First-principles data

## *MoOCl4 → *MoOCl3 + *Cl on CO*-precovered Mo(321), 7.2 CO* nm⁻², simulation cell of 1.11 nm² in the surface plane
rev-vdW-DF2 results
remark: this method missed its lab check on clean surfaces' barriers; the layer rearranges into a higher form than its reference, and a lower one may exist; it may split as it lands
activation barrier from the adsorbed reactant: 0.34 eV

## reaction HCOOH* → HCO* + OH* on Ir(211) precovered with 1.6 hfac per nm², 1.82 nm² cell, hfac: hexafluoroacetylacetonate
rev-vdW-DF2 results
remark: this method missed its lab check on clean surfaces' barriers; the barrier may be too high, as the path starts above the reactants' lowest state
activation barrier from the adsorbed reactant: 0.96 eV
reverse activation barrier from the separately adsorbed products: 1.50 eV